First-principles data

| Formula | Space group | System | Theory | Remark | Distance from the Ta atom to its nearest neighbour, O (charge -1) [Å] |
|---|---|---|---|---|---|
| O$_{6}$Pb$_{2}$TiZr | R3m, rhombohedral | interstitial Ta atom (Ta$_{i}$) | DD-RSH-CAM | this charge state isn't settled | 2.11 |